DFT results

* ordered CaIrIn$_{1.5}$Ga$_{0.5}$ in Cm: r²SCAN elastic stiffness C46 2.2 GPa
* C$_{10}$H$_6$F$_2$N$_4$ in P$\bar{1}$: r2SCAN+rVV10 first-neighbor distance r(H–N) 1.02 Å, first-neighbor distance r(C–H) 1.09 Å, first-neighbor distance r(C–N) 1.16 Å, first-neighbor distance r(C–F) 1.34 Å, shortest C–C distance 1.36 Å
* Nb3Ni3C in Fd-3m: r²SCAN magnetic moment per atom 0.2 Bohr magnetons per atom
* C16H12N2O6Zn in P-1: r2SCAN+rVV10 first-neighbor distance r(H–O) 0.98 Å, first-neighbor distance r(H–C) 1.08 Å, shortest C–C distance 1.21 Å, first-neighbor distance r(C–O) 1.25 Å, first-neighbor distance r(N–C) 1.32 Å, first-neighbor distance r(Zn–O) 1.99 Å
* CaCu3S3 in R-3: r²SCAN shear modulus 30.1 GPa, Young's modulus (Y) 79.1 GPa, Poisson's ratio 0.31, D$_{calc}$ 4.34 g cm⁻³, bulk modulus 69.9 GPa, universal anisotropy index A^U 0.43
* FeCu4ZnAl2 in P4/mmm: r²SCAN first-neighbor distance r(Cu–Al) 2.53 Å, first-neighbor distance r(Fe–Cu) 2.53 Å, first-neighbor distance r(Cu–Zn) 2.54 Å
* Tl$_3$PaSn$_2$S$_6$ in C2/m: HSE06 theoretical E$_g$^dir 1.92 eV, theoretical band gap with SOC 1.68 eV, theoretical lowest direct bandgap including spin-orbit interaction 1.80 eV
* NbVAl2 in P4/mmm: r²SCAN heat of formation -0.3 eV atom⁻¹
* AgCrSnS$_4$ in Imma: r²SCAN Sn 5p orbital occupancy per atom 1.9, S 3p orbital occupancy per atom 4.7, S 3p-band center vs. VBM (occupied states) -2.94 eV
* Zr$_2$WMn$_3$ in R$\bar{3}$m: r²SCAN heat of formation -0.1 eV atom⁻¹
* Pt$_2$PoSe$_3$ in C2/m: r2SCAN+rVV10 density of states at the Fermi energy 0.10 per eV per atom
* SrY$_4$S$_5$ in C2/m: r²SCAN resistivity–mean free path product along the worst axis 28.3 ×10⁻¹⁶ Ω m²